crystal, symmetry, case, functional, remark, result
CrO3, Ama2, interstitial Li, r2SCAN+rVV10 with HSE06 band edges, further charges may be stable, number of unpaired electrons in the +1 charge state 0.00; number of unpaired electrons in the 0 charge state 1
LuRh3B, Pm-3m, "(110) surface, ending in half a plane of Rh over LuRhB", r2SCAN, -, scalar surface stress ½ Tr f (positive if tensile) 2.0 N/m
hexagonal lanthanum oxide, -, "diffusion of the Mg_La-V_La complex, -4 charge state", r2SCAN, "The guest and the vacancy have formal charges of one sign, so they may repel, and be kept together only by the definition", migration barrier in the (0 0 1) plane 1.43 eV; highest transition-state energy among solute hops 1.05 eV; 3D migration energy E_m (upper bound) 1.57 eV
rhombohedral Mg2Ni3Rh, "R-3m, No. 166", "(0001) face, half a layer of Mg termination above Rh", r2SCAN, -, E_vac − E_F 3.98 eV
orthorhombic barium zinc fluoride (BaZnF4), "Cmc21, No. 36", "V_Zn center, in the growth that favours it most", r2SCAN with HSE06 band edges, further charges may be stable, formation energy in the -1 charge state with the Fermi level at the valence band maximum 3.02 eV; formation energy in the -2 charge state with the Fermi level at the valence band maximum 5.31 eV
SrZn2, Imma, "(010) surface, ending in Sr over Zn", r2SCAN, -, E_vac − E_F 2.67 eV
tetragonal ZnBeSi2N4, "I-4, No. 82", "(102) face, ZnBeSi2N3 termination above N, from the bulk band edges", HSE06, -, ionization potential 7.19 eV
tetragonal BaCu2O2, "I41/amd, No. 141", "(001) face, half a layer of Ba termination above O", r2SCAN, -, surface energy per unit area 0.78 J/m^2
orthorhombic hafnium trisulfide (HfS3), "Cmcm, No. 63", "(010) face, 2 S termination above Hf", r2SCAN+rVV10, -, surface energy per unit area 0.15 J/m^2
MnNb3O6, C2/m, "(11-1) surface, ending in 2 O over O, from the bulk band edges", HSE06, -, ionization potential 3.82 eV
tetragonal Ag2BeSnSe4, "I-4, No. 82", -, r2SCAN+rVV10, -, ΔE_hull 15 meV atom⁻¹; cohesive energy of the solid 3.50 eV atom⁻¹; mass density 5.68 g cm⁻³; formation energy with SOC -0.432 eV atom⁻¹
Cu3NbSe2S2, Cmm2, N on Se's site, r2SCAN with HSE06 band edges, further charges may be stable, (0/-1) charge transition level above the VBM 0.32 eV; (0/-1) charge transition level below the CBM 2.00 eV
monoclinic Sr2PtGe, "P21/m, No. 11", "(103) face, Sr2PtGe termination above Sr2PtGe", r2SCAN, -, scalar surface stress ½ Tr f (positive if tensile) 1.0 N/m
B2 ScCu, "Pm-3m, No. 221", "(110) face, ScCu termination above ScCu", r2SCAN, -, scalar surface stress ½ Tr f (positive if tensile) 1.6 N/m
monoclinic ZrNb5C5, "C2/m, No. 12", "(001) face, NbC termination above NbC and ZrC", r2SCAN, -, E_vac − E_F 3.66 eV
HfSiO4, I41/amd, F on O's site next to a vacancy of O, HSE06, shallow levels aren't counted, maximum stable defect charge q 3 e; lowest stable charge state q_min -3 e